| crystal | space group | case | theory | remark | bulk modulus [GPa] |
|---|---|---|---|---|---|
| AuSn | Pm-3m | - | DFT (PBEsol) | - | 93 |
| orthorhombic V₃Mn | Cmmm | - | PET-OMat-S (machine-learned potential) | - | 192 |
| cubic Li₃Bi | - | - | PET-OMat-S (machine-learned potential) | - | 27 |
| Pt2HgS3 | P-3m1 | - | MACE-MPA-0 (machine-learned potential) | - | 55 |
| orthorhombic Zr₂NTe | Pmm2 | - | SevenNet-l3i5 (machine-learned potential) | - | 126 |
| tetragonal SrZnNF | P4/nmm | - | DFT (PBEsol) | - | 86 |
| Sc2Se2Te | I-4m2 | - | SevenNet-0 (machine-learned potential) | doubtful: the cell is unstable against strain in DFT | 52 |
| cubic LiAg₂Ge | Fm-3m | on the lattice of LiPd2Ge | DFT (PBEsol) | - | 170 |